| Crystal | Symmetry | Theory | Formation energy per atom [eV atom⁻¹] | experimental value |
|---|---|---|---|---|
| Re4Ga3Si5 | P4mm, No. 99 | DFT-r2SCAN | -0.29 | - |
| cryolite-type Na3GaF6 | - | DFT-r2SCAN | -3.02 | - |
| BaZrF6 | R-3, No. 148 | DFT-r2SCAN | -4.14 | - |
| CsHf3Sb2 | P4/mmm, No. 123 | r2SCAN+rVV10 | -0.55 | - |
| ZrSiTe | P4/nmm, No. 129 | DFT-PBE | -0.81 | - |
| chalcopyrite ZnSiAs2 | - | r2SCAN+rVV10 | -0.27 | formation enthalpy = -92.9 kJ/mol |
| NaLaO2 | R-3m, No. 166 | DFT-r2SCAN | -2.86 | - |
| ErThAl4 | P6/mmm, No. 191 | DFT-r2SCAN | -0.50 | - |
| LaY2Cu3Si3 | P-6m2, No. 187 | DFT-r2SCAN | -0.71 | - |
| KIr2BeB | I4mm, No. 107 | DFT-r2SCAN | -0.27 | - |
| YIr3B2 | P6/mmm, No. 191 | DFT-PBEsol | -0.70 | - |
| SrLaAl6 | Amm2, No. 38 | DFT-r2SCAN | -0.36 | - |
| Cs2BiF5 | P-1, No. 2 | DFT-r2SCAN | -2.81 | - |
| Zn3In2O6 | R3m, No. 160 | DFT-r2SCAN | -1.65 | - |
| Na3TaCl2F6 | P21, No. 4 | r2SCAN+rVV10 | -3.00 | - |
| LaNi2Ge2 | I4/mmm, No. 139 | r2SCAN+rVV10 | -0.72 | - |